a Ge vacancy (V_Ge) near the interface of a coherent Si0.75Ge0.25 film on Si(001) (at a depth of 7.6 Å in the Si0.75Ge0.25 from interface 1, with 2 Ge + 2 Si as nearest neighbors) was studied in r2SCAN (remark: one site in one model; one charge is only metastable; the same calculation in HSE06 missed its lab check), where its transition level above valence band of Si0.75Ge0.25 (+2/+1) equals -0.27 eV and its transition level above valence band of Si0.75Ge0.25 (+1/0) equals -0.17 eV.
Within HISS, V_Si near the SiO2/Si0.75Ge0.25(001) interface (Si0.75Ge0.25 pseudomorphic to Si) (at a depth of 3.3 Å in the Si0.75Ge0.25 from interface 2, with 1 Ge + 3 Si as nearest neighbors) (remark: one site in one model; one charge is only metastable; a nearby site is lower; a lower state of another sort isn't counted; not converged with the cell's size; the same calculation in HSE06 missed its lab check) is found to have a transition level above valence band of Si0.75Ge0.25 (+1/0) of -0.03 eV.
a Si vacancy near the interface of HfO2/SiO2 on Si0.75Ge0.25(001) strained to Si (7.3 Å into the Si0.75Ge0.25 from interface 1, the upper (001) face of Si0.75Ge0.25 against SiO2, at a site bonded to 2 Ge + 2 Si) was studied in TASK (remark: one site in one model; one charge is only metastable; a nearby site is lower; a lower state of another sort isn't counted; not converged with the cell's size; the same calculation in HSE06 missed its lab check), where its transition level above valence band of Si0.75Ge0.25 (+2/+1) equals -0.57 eV and its transition level above valence band of Si0.75Ge0.25 (+1/0) equals -0.18 eV.